| formula | symmetry | method | result |
|---|---|---|---|
| Sn2GaAs | #122 | GGA-PBEsol | elastic constant C33 73.22 GPa; elastic constant C44 32.64 GPa; highest zone-centre vibration of the computed cell 225.3 cm⁻¹; Poisson's ratio (Hill average) 0.278; Vickers hardness (empirical estimate) 3.866 GPa; longitudinal speed of sound in a polycrystal 3.893 km/s |
| SnPb2Mg2S5 | #160 | GGA-PBEsol | elastic constant C33 107.8 GPa; elastic constant C44 45.62 GPa; Poisson's ratio (Hill average) 0.282; longitudinal speed of sound in a polycrystal 4.469 km/s; transverse speed of sound in a polycrystal 2.462 km/s; elastic Debye temperature 291.4 K |
| TaTi4N4 | #87 | GGA-PBEsol | elastic constant C33 485.1 GPa; elastic constant C44 133.4 GPa; Poisson's ratio (Hill average) 0.254; longitudinal speed of sound in a polycrystal 7.989 km/s; transverse speed of sound in a polycrystal 4.588 km/s; elastic Debye temperature 694.1 K |
| BaMgGa3 | I-4m2 | r²SCAN | elastic constant C33 78.43 GPa; elastic constant C44 46.18 GPa; Poisson's ratio (Hill average) 0.211; longitudinal speed of sound in a polycrystal 4.215 km/s; transverse speed of sound in a polycrystal 2.552 km/s; elastic Debye temperature 292.5 K |
| Ca4Ir | I41/amd | GGA-PBEsol | elastic constant C33 39.47 GPa; elastic constant C44 18.77 GPa; Poisson's ratio (Hill average) 0.248; longitudinal speed of sound in a polycrystal 3.872 km/s; transverse speed of sound in a polycrystal 2.241 km/s; elastic Debye temperature 232.5 K |
| MoHf2Si2 | #127 | GGA-PBEsol | elastic constant C33 279.1 GPa; elastic constant C44 147.8 GPa; Poisson's ratio (Hill average) 0.234; longitudinal speed of sound in a polycrystal 5.793 km/s; transverse speed of sound in a polycrystal 3.415 km/s; elastic Debye temperature 444.2 K |
| AuNi3Sb8 | #148 | GGA-PBEsol | elastic constant C33 147.8 GPa; elastic constant C44 52.46 GPa; Poisson's ratio (Hill average) 0.304; longitudinal speed of sound in a polycrystal 4.242 km/s; transverse speed of sound in a polycrystal 2.252 km/s; elastic Debye temperature 271.4 K |
| NbNi4Al5 | P4/mmm | GGA-PBEsol | elastic constant C33 220.0 GPa; elastic constant C44 125.8 GPa; Poisson's ratio (Hill average) 0.282; longitudinal speed of sound in a polycrystal 6.831 km/s; transverse speed of sound in a polycrystal 3.766 km/s; elastic Debye temperature 536.6 K |
| Pd2PtGe4 | #166 | GGA-PBEsol | elastic constant C33 243.1 GPa; elastic constant C44 30.56 GPa; Poisson's ratio (Hill average) 0.399; longitudinal speed of sound in a polycrystal 4.205 km/s; transverse speed of sound in a polycrystal 1.726 km/s; elastic Debye temperature 225.1 K |
| CuTiGeSi | #129 | GGA-PBEsol | elastic constant C33 206.5 GPa; elastic constant C44 106.7 GPa; Poisson's ratio (Hill average) 0.235; longitudinal speed of sound in a polycrystal 6.414 km/s; transverse speed of sound in a polycrystal 3.775 km/s; elastic Debye temperature 517.9 K |
| Zr3Ti3Sn2Si | P-62m | HSE | elastic constant C33 151.0 GPa; elastic constant C44 99.58 GPa; Poisson's ratio (Hill average) 0.253 |
| BaCoNiP2 | I-4m2 | GGA-PBEsol | elastic constant C33 123.9 GPa; elastic constant C44 51.29 GPa; Poisson's ratio (Hill average) 0.293; longitudinal speed of sound in a polycrystal 4.846 km/s; transverse speed of sound in a polycrystal 2.623 km/s; elastic Debye temperature 336.4 K |
| Ga2Ti2Hf | #127 | HISS | elastic constant C33 206.6 GPa; elastic constant C44 123.8 GPa; Poisson's ratio (Hill average) 0.209 |
| Ga3NbTi4 | #139 | GGA-PBEsol | elastic constant C33 165.2 GPa; elastic constant C44 106.4 GPa; Poisson's ratio (Hill average) 0.315; longitudinal speed of sound in a polycrystal 5.679 km/s; transverse speed of sound in a polycrystal 2.954 km/s; elastic Debye temperature 394.1 K |
| AlInCu2Te4 | #121 | r²SCAN | elastic constant C33 74.17 GPa; elastic constant C44 32.59 GPa; Poisson's ratio (Hill average) 0.301; longitudinal speed of sound in a polycrystal 3.893 km/s; transverse speed of sound in a polycrystal 2.077 km/s; elastic Debye temperature 225.4 K |
| Cu5Ni3Pt2 | #187 | GGA-PBEsol | elastic constant C33 339.1 GPa; elastic constant C44 52.62 GPa; Poisson's ratio (Hill average) 0.331 |